Simulation summary

Experimentally, Ta2O5 (phase not stated) has a band gap of 4.2 eV (300 K).
Q: What does HSE06@PBE give for tantalum pentoxide [#139]?
A: The theoretical bandgap is 3.44 eV.

Q: What does HSE06@PBE give for Zn3CdS2SeTe [Cm] (+1.5% biaxial strain in the (001) plane, other dimensions held)?
A: The theoretical bandgap is 1.21 eV.

Task: estimate the SevenNet-l3i5 (machine-learned potential) result for ordered Hf0.25Ti0.75Si2 [#21] (remark: without LO-TO splitting).
Answer: highest Γ-point phonon frequency 420 cm^-1

Q: What does SevenNet-0 (machine-learned potential) give for B2 MgAu [Pm-3m] (remark: without LO-TO splitting)?
A: The highest Γ-point phonon frequency is 163 cm^-1.